Simulation summary

| formula | space group | method | remark | bulk modulus [GPa] |
|---|---|---|---|---|
| CsRbPdS$_{2}$ | Imm2 | PET-MAD-S 1.6 (machine-learned potential) | - | 35 |
| BaCaP$_{2}$ | P-6m2 | HSE | - | 46 |
| Ba2ZnNAs | P21/m | GGA-PBEsol | - | 47 |
| ScHf$_{2}$NiCu$_{2}$Al$_{3}$ | Amm2 | GGA-PBEsol | - | 132 |
| BaMnIrAs$_{2}$ | I-4m2 | GGA-PBEsol | not the ground state | 84 |
| MnPt$_{2}$Al | P4/mmm | PET-OMat-S (machine-learned potential) | not the ground state | 171 |
| Ta$_{5}$Mo$_{4}$Ni | P4/mmm | EAM (force field) | - | 202 |
| Zr$_{3}$Sc$_{3}$Sn$_{2}$ | Fmmm | GGA-PBEsol | - | 90 |